rev-vdW-DF2 gives hexafluorobutadiene adsorbed on bare Ru(0001) (coverage 0.99 per nm², intact) (remark: the same calculation in r2SCAN+rVV10 missed its lab check) an energy of adsorption, negative when adsorption is favorable of -2.57 eV.
HSE06 on r²SCAN geometries predicts that an In atom (neighbours O at 2.01, 2.11, 2.20, 2.22 and 2.30 Å; nearest metal Ga at 3.13 Å; 4.67 Å from the defect) at an O vacancy (charge +1; the missing O was bonded to 1 In, 1 Ga and 1 Zn; nearest metals Ga at 1.9 Å, Zn at 2.3 Å, In at 2.5 Å, Zn at 3.2 Å and In at 3.4 Å) in InGaZnO$_{4}$ in the amorphous state (remark: not checked against measurements; a learned potential made the glass; it may ionize in a larger cell; this method's Ga and In couplings were 30 to 70% too small in two measured radicals; the isotropic part lacks core polarization; this form is never the stable one in HSE06) has an isotropic hyperfine constant A$_{iso}$ of ¹¹⁵In of 164 MHz, an A$_{min}$(¹¹⁵In) (hyperfine principal value of smallest magnitude) of 160 MHz, an intermediate-magnitude principal value of the ¹¹⁵In hyperfine tensor of 160 MHz and a principal value of A(¹¹⁵In) with the largest magnitude of 172 MHz.
RPBE on r²SCAN geometries gives Cd on W's site at the top of the slip by 1/2[1-11] on (110) in W (space group #229) (remark: not checked against measurements; the reference site may not be converged) a segregation energy at the site closest to the fault plane (negative = bound) of -0.862 eV.
PBEsol (partly with r²SCAN force constants) + T-matrix and Boltzmann transport gives a Ge-for-Al substitution (Ge$_{\mathrm{Al}}$) in AlSb (charge +1, no free-carrier scattering, 1e20 defects/cm³) (remark: the same calculation in r2SCAN missed its lab check on dopants that give free carriers; the defect's scattering is probably a little low) a κ$_{ph}$ at T = 200 K of 48.3 W m-1 K-1, a κ$_{ph}$ at T = 400 K of 23.5 W m-1 K-1 and a κ$_{ph}$ at T = 600 K of 15.0 W m-1 K-1.
DFT-HSE06 gives O interstitial in an amorphous In-Zn mixed oxide (In:Zn = 1:2 by moles of metal) (at a site where it rests at charge 0 as a peroxide ion, with O bonded to In at 2.18 Å, In at 2.23 Å, In at 2.32 Å, and O bonded to Zn at 2.02 Å, Zn at 2.05 Å, Zn at 2.27 Å) (remark: a learned potential made the glass; not checked against measurements, and a related check on crystals missed; a single hole may be bound too weakly; one site in one model; includes a lasting rearrangement of the glass; a lower form of another sort isn't counted) a correlation energy U of -1.09 eV.
DD-RSH-CAM gives Ag on Cd's site in wurtzite CdSe (space group P63mc) (remark: this charge state isn't settled) a r$_{min}$(Ag–Se), charge state q = +1 of 2.61 angstrom, an off-center displacement of Ag (charge state +1) of 0.01 angstrom, a r$_{min}$(Ag–Se), charge state q = 0 of 2.62 angstrom, an off-center displacement of Ag (charge state 0) of 0.02 angstrom, a r$_{min}$(Ag–Se), charge state q = -1 of 2.65 angstrom and an off-center displacement of Ag (charge state -1) of 0.02 angstrom.
HSE06 ΔSCF on r²SCAN+rVV10 geometries predicts that a Ga atom (bonded to 3 C, and to O of the surface) of intact adsorbed GaMe3 on clean (100)-oriented MgO surface (coverage 0.71 per nm²) (remark: its lab check passed, but had no case like this; its calibration, in a metal, may not carry over) has a Ga 2p3/2 core-electron binding energy (CEBE) from the adsorbate-free substrate's vacuum level on a scale anchored to one measured line of 1120.90 eV.
HSE06-D3(BJ)//r²SCAN+rVV10 predicts that the reaction O-H* + SiH2I2 → O-SiH2I* + HI on amorphous SiO2 with 4.1 OH per nm² (1.45 nm² cell) (remark: not checked against measurements; one patch of a glass that a learned potential made; the slab has a lower form) has a reaction energy from the separated reactants to the adsorbed products of -0.74 eV, a ΔE$_{rxn}$ (separated reactants → separated products) of -0.44 eV and a by-product desorption energy of 0.30 eV.
PBE0-D3(BJ)//ωB97X-D3(BJ) gives the reactant complex of the gas-phase reaction HfCpCl3 + Si(OOH)(OSiH3)3 → Hf(OOSi(OSiH3)3)CpCl2 + HCl (singlet; second reactant: a molecular model of a hydroperoxide; surface modeled: silica) (remark: not checked against measurements) a ΔH_298 with respect to the isolated reactants of -52.4 kJ/mol.
optB88-vdW//rev-vdW-DF2 predicts that the reaction AlH2(Cp)* → AlH2* + (Cp)* on Al/Rh-terminated RhAl(110) (remark: the same calculation in rev-vdW-DF2 missed its lab check) has a barrier height from the adsorbed reactant to the transition state of 0.29 eV and an apparent activation barrier, referenced to the gas-phase reactant of -2.74 eV.
harmonic transition-state theory on optB88-vdW//rev-vdW-DF2 gives CH$_{3}$CHNCH$_{3}$* → CH$_{3}$CNCH$_{3}$* + H* on Al/Sc-terminated Al$_{3}$Sc(111) (remark: the same calculation in rev-vdW-DF2 missed its lab check on barriers) a decadic logarithm of the forward rate coefficient in s⁻¹ at 200 °C of 8.7, a decadic logarithm of the forward rate coefficient in s⁻¹ at 300 °C of 9.4, a decadic logarithm of the forward rate coefficient in s⁻¹ at 400 °C of 10.0, a log10 of the reverse rate coefficient in s⁻¹ per surface site at 300 °C, for unit coverages of the reacting species of 7.8 and a log10 of the reactive sticking coefficient at 300 °C of 0.0.
LAK ΔSCF on r²SCAN geometries gives an O atom (neighbours Ga at 1.86 Å (which has 4 O), Zn at 1.90 Å (4 O), Zn at 1.96 Å (4 O), Zn at 2.09 Å (5 O)) in amorphous 1:1:4 indium-gallium-zinc oxide (defect-free, quenched sample 1) (remark: not checked against measurements; a learned potential made the glass) an O 1s core-level shift (CLS) from the mean O binding energy in the pristine film of 0.11 eV.
HSE06 (relaxed in HSE06) gives O interstitial in an amorphous In-Ga mixed oxide (In:Ga = 1:5 by moles of metal) (at a site where it rests at charge 0 as a peroxide ion, with O bonded to Ga at 1.97 Å, Ga at 2.01 Å, and O bonded to Ga at 1.92 Å, Ga at 2.02 Å) (remark: a learned potential made the glass; not checked against measurements, and a related check on crystals missed; one site in one model) a correlation energy U of -1.36 eV.
DFT-HSE06 gives a Si-for-O substitution (Si$_{\mathrm{O}}$) in cuprite (Cu$_{2}$O) a r$_{min}$(Si–Cu), charge state q = -2 of 2.21 angstrom and an off-center displacement of Si (charge state -2) of 0.30 angstrom.
LAK on r²SCAN geometries gives an O atom (bonded to 2 In and 2 Zn; 3.54 Å from the defect) at interstitial H (charge +1; as a hydroxyl; nearest metals Zn at 2.4 Å, Zn at 2.4 Å, In at 2.7 Å, In at 2.8 Å and In at 2.8 Å) in amorphous 2:1:3 indium-gallium-zinc oxide (remark: such values missed their lab check; a learned potential made the glass) a ¹⁷O quadrupolar coupling constant C_Q of 2.64 MHz.
r²SCAN ΔSCF predicts that Al on Si's site next to Ge on Si's site in diamond cubic Si (space group Fd-3m) (charge -1, atom: Ge with 3 Si at 2.38 Å and 1 Al at 2.43 Å, part of the defect) (remark: such values missed their lab check; one k-point can split like atoms by about 0.3 eV) has a Ge 2p XPS chemical shift vs. Ge on the Si site (q = 0) of -0.75 eV, an initial-state Ge 2p binding-energy shift with respect to the Ge_Si defect with charge 0 of -0.72 eV and a final-state relaxation contribution to the Ge 2p BE shift (reference: Ge on the Si sublattice at charge 0) of -0.03 eV.
ωB97M-V/SMD//B3LYP-D4 predicts that aqueous-phase Si–Br bond cleavage by H2O in a Si(SiH$_{3}$)$_{3}$–Br cluster representing silicon after halogen etching (3 further explicit waters, in pure water, associative path) (remark: this method missed its lab check; no saddle was found, so a constrained structure stands in for it) has a Gibbs energy of activation Δ‡G for TS1 measured from the isolated reactants (formation of the Si-O bond, 25 °C) of 22.1 kJ/mol.
LDA on r²SCAN geometries predicts that slip by 1/6[11-2] on (111) in Pd (space group #225) (under 2% compressive biaxial strain in the plane) (remark: not checked against measurements) has an unstable stacking fault energy γ$_{usf}$ with relaxation only normal to the slip plane of 231 mJ/m² and a generalised stacking fault energy at complete slip, with relaxation restricted to the normal direction of 155 mJ/m².
r²SCAN+rVV10//rev-vdW-DF2 predicts that SiOC(CH3)(CHC(CH3)(O)) adsorbed on Ni/Si-terminated NiSi(010) (axes b < a < c) (remark: the same calculation in rev-vdW-DF2 missed its lab check; some starts fell apart, so it may be short-lived) has a formation energy ΔE$_{f}$ with respect to gaseous CH$_{4}$, H$_{2}$O, SiH$_{4}$ and H$_{2}$ of 2.93 eV.
DFT-HSE06 gives Os on Ga's site in β-Ga2O3 (space group C2/m) (in its lowest form at each charge) (remark: the supercell may bias an open shell's anisotropy; not checked against measurements) a lowest principal value of the elastic dipole tensor for q = +1, E$_{F}$ = E$_{VBM}$ (positive = expansive) of 2.1 eV, an elastic dipole P$_{mid}$ (intermediate eigenvalue, positive for outward expansion of the crystal), charge +1, E$_{F}$ = VBM of 3.5 eV and a largest principal value of the elastic dipole tensor in charge state +1 with the Fermi level at the VBM (positive for lattice expansion) of 6.3 eV.
LAK gives MgCu$_{4}$In (space group #216) (remark: not checked against measurements) an areal ballistic conductance for transport normal to the (001) plane of 0.851 ×10¹⁵ S/m², an areal ballistic conductance for transport normal to the (110) plane of 0.897 ×10¹⁵ S/m², an areal ballistic conductance for transport normal to the (111) plane of 0.855 ×10¹⁵ S/m² and a ⟨G/A⟩ in the ballistic limit, averaged over all plane normals of 0.878 ×10¹⁵ S/m².
PBE0-D3(BJ)//ωB97X-D3(BJ) predicts that the gas-phase dissociative ionization e⁻ + MoOCl(NMe2) → MoOCl⁺ + NMe2 + 2 e⁻ (remark: not checked against measurements; a ground state's spin is unsure) has a minimum energy thermochemically required for the reaction at 0 K of 11.60 eV.
ωB97M-V//ωB97X-D3(BJ) predicts that the reaction CrO$_{2}$(g) → CrO(g) + O(g) (remark: not checked against measurements; unsure, as CCSD(T) disagrees; the double hybrid and the other functionals disagree) has a bond dissociation energy at 0 K of 5.05 eV.
DFT-HSE06 gives B on Ge's site in alpha-GeTe (space group R3m) a r$_{min}$(B–Te), charge state q = +1 of 2.19 angstrom, an off-center displacement of B (charge state +1) of 1.10 angstrom, a r$_{min}$(B–Te), charge state q = 0 of 2.25 angstrom, an off-center displacement of B (charge state 0) of 0.85 angstrom, a r$_{min}$(B–Te), charge state q = -1 of 2.40 angstrom and an off-center displacement of B (charge state -1) of 0.45 angstrom.